DFT results

[hybrid DFT (HSE06)] triclinic C16H28Cl2N4PdS2 (#2): calculated min. direct gap = 4.21 eV, calculated band gap in the presence of spin-orbit coupling = 4.18 eV
[DFT (r2SCAN)] TiNi6Zn (P4/mmm): bare conduction-electron plasma energy E_p = 3.70 eV, smallest principal Drude plasma energy ħω_p = 3.65 eV, first (lowest) plasmon energy = 12.12 eV, LSPR quality factor −ε′/ε″ (λ = 633 nm) = 0.19, solar-weighted absorptance of an optically thick sample = 34 %, T_vis of a 10 nm film = 12 %
[r2SCAN+rVV10] tetragonal Cs2KSnBr6 (#87): CBM effective mass = 3.80 m0
[DFT (r2SCAN)] monoclinic La2YB10O19 (#5): net magnetic moment μ = 0.0 μB/atom